Computed values

perovskite PbTiO₃:Zr (6 Zr_Ti per 8 f.u.), single SQS, unstressed, space group Cc (No. 9) by r2SCAN+rVV10 (remark: not checked against measurements) → theoretical electronic band gap 3.16 eV